When a (110) slab of Ca$_2$Zn$_3$Ge (Pmc2$_1$) (11.4 Å thick) is calculated with DFT-r2SCAN (remark: doubtful: it includes the strain energy of another functional's geometry), the surface formation energy is 1.16 J m⁻².
We ran DFT-r2SCAN on a (0001) film of Ti$_6$Al$_2$O (thickness: approx. 9 Å, indexing: ordered cell, substitution: Sn for outermost Ti) and found that its work function Φ is 4.21 eV.
When the (100) surface of FeRhNi2 (I4/mmm) (8.9 Å film) is calculated with DFT-PBEsol, the magnetic moment is 1.27 μB/atom.
We ran r2SCAN+SOC on the (0001) surface of Ta2W5 (R-3m) (19.3 Å film) and found that its density of states within about 0.2 eV of the Fermi energy is 0.556 states/eV per atom.
When KRbCoF$_6$ (F$\bar{4}$3m) is calculated with DFT-r2SCAN, the ΔH$_f$ is -2.49 eV/atom.
We ran DFT-PBEsol on Sr4Pt4InGaSn6 (P1) and found that its volume is 23.8 Å3/atom.
When a (100) slab of CaMnF$_6$ (C2/m) (7.8 Å thick) is calculated with DFT-HSE06 (remark: doubtful: the result may have an error that comes from the set-up or the analysis), the maximum local spin moment is 2.582 Bohr magnetons.
When a (001) slab of ZnVO$_3$ (P$\bar{1}$) (15.0 Å thick) is calculated with DFT-HSE06, the theoretical band-gap energy is 2.98 eV.
We ran DFT-r2SCAN on Cd$_4$HgS$_3$Te$_2$ (Cm) and found that its volume is 29.0 Å3/atom.
We ran DFT-PBEsol on an iron dopant on a nickel site in Ni$_3$In (P6$_3$/mmc) (1 in every 18 substituted) and found that its a-axis length is 5.280 Å, its lattice constant c is 4.175 Å, its average of the 12 shortest interatomic distances from the doping site is 2.606 Å and its lattice volume change on a per-atom basis is 0.567 %.
We ran PET-OMat-S (machine-learned potential) on Fe5CoPt4 (Pmmm) and found that its lowest q = 0 optical phonon frequency ν$_{opt}$ (minus sign if imaginary) is 42.88 cm⁻¹.
We ran vdW-DF-cx on a sheet of W$_2$S$_3$Se (P2$_1$/m) (2-layer slab) and found that its ionization potential is 5.02 eV.
We ran DFT-r2SCAN on a neutral platinum vacancy in TiPtNiZn (I$\bar{4}$m2) (simulation box of 32 atoms) and found that its mean outward NN displacement Δr around the defect is -0.045 Å and its maximum host-atom displacement is 0.113 Å.
We ran DFT-r2SCAN on a germanium dopant on an antimony site (next to 4 Ga) in InGa$_3$Sb$_4$ (Pmm2) (1 in every 16 substituted) and found that its a-axis length is 4.378 Å, its lattice parameter b is 8.777 Å, its lattice constant c is 6.217 Å, its average of the 4 shortest interatomic distances from the doping site is 2.475 Å and its lattice volume change on a per-atom basis is -1.551 %.
When Fe2NiAs (I4/mmm) is calculated with r2SCAN+SOC, the density of states within about 0.2 eV of the Fermi energy is 0.363 states/eV per atom, the maximum local spin moment is 2.847 Bohr magnetons and the largest magnitude of the atomic orbital moment μ$_L$ is 0.043 Bohr magnetons.
When a (001) film of Ag$_2$In (approximately 12 Å in thickness, {0001}-oriented in the parent hexagonal frame, gold in place of the outermost indium) is calculated with DFT-HSE06, the work function Φ is 4.60 eV.
When Ti$_4$As$_3$ (I$\bar{4}$3d) is calculated with SOGGA11, the density of states within about 0.4 eV of the Fermi energy is 0.889 states/eV per atom.
We ran r2SCAN+D3(BJ) on HfZrTaSe6 (R3) and found that its mass density is 7.107 g/cm^3, its average nearest-neighbor distance ⟨d$_{NN}$⟩ is 2.619 Å, its a-axis length is 6.341 Å, its lattice constant c is 18.61 Å, its average distance between Zr and its 6 nearest neighbours is 2.683 Å and its average distance between Hf and its 6 nearest neighbours is 2.654 Å.
When a neutral nickel vacancy in ScIrNiIn (F$\bar{4}$3m) (simulation box of 32 atoms) is calculated with rMS-RPBEl, the density of states within about 0.4 eV of the Fermi energy is 0.555 states/eV per atom.
When a sheet of BiAsSe$_3$ (R3m) (2-layer slab) is calculated with r2SCAN+rVV10, the average nearest-neighbor distance ⟨d$_{NN}$⟩ is 2.760 Å, the thickness t measured between outermost atomic centres is 16.34 Å and the average spacing between adjacent layers is 9.594 Å.
We ran DFT-r2SCAN on a (10$\bar{1}$0) slab of K$_2$Mg$_2$Si$_2$O$_7$ (P$\bar{3}$1m) (13.2 Å thick) and found that its ionization potential is 4.29 eV.
We ran DFT-PBEsol on a carbon dopant on a nitrogen site (next to 4 In) in In$_4$GaAlN$_6$ (R3) (1 in every 12 substituted) (remark: doubtful) and found that its ΔE$_{sub}$ is 3.46 eV.
When Y3MnAl3SiGe (P-6) is calculated with DFT (LDA), the volume is 18.3 Å3/atom.
When SnMoO$_4$ (I4$_1$md) is calculated with N12 (remark: not the ground state), the theoretical band-gap energy is 0.00 eV.
When Cd4SSeTe2 (Pmmm) is calculated with MS2, the density of states within about 0.4 eV of the Fermi energy is 0.294 states/eV per atom.
We ran HSEsol on the (110) surface of Ta3Mo4Cr (P4/mmm) (11.1 Å film) (remark: doubtful: it includes the strain energy of another functional's geometry) and found that its surface formation energy is 3.21 J m⁻².
We ran DFT-r2SCAN on a (010) slab of AgCu$_5$ (Cmmm) (5.5 Å thick) and found that its density of states within about 0.2 eV of the Fermi energy is 0.342 states/eV per atom.
We ran DFT-r2SCAN on TaAuAl (P4/nmm) and found that its volume is 17.1 Å3/atom.
We ran DFT-r2SCAN on Cs$_2$AgBiI$_2$Br$_4$ (I4/mmm) (remark: doubtful: the cell and its end members may not have kept one structure) and found that its mixing energy relative to Cs$_2$AgBiBr$_6$ and Cs$_2$AgBiI$_6$ in the Fm$\bar{3}$m structure is 7.371 meV atom⁻¹.
We ran PET-OMat-S (machine-learned potential) on a titanium dopant on a hafnium site in YHfIr$_2$ (P4/mmm) (1 in every 8 substituted) and found that its ΔE$_{sub}$ is 0.48 eV.
We ran r2SCAN+SOC on a (0001) slab of La$_2$Pd$_6$B (R$\bar{3}$m) (20.5 Å thick) (remark: doubtful: it includes the strain energy of another functional's geometry) and found that its surface formation energy is 0.94 J m⁻².
We ran r2SCAN+rVV10 on a bromine dopant on a selenium site (next to 2 Hf and 1 Te) in a sheet of HfTeSe$_4$ (1 in every 24 substituted) and found that its theoretical widest DOS gap near the Fermi level E$_F$ is 1.194 eV and its theoretical E$_{LUMO}$ − E$_{HOMO}$ is 0.000 eV.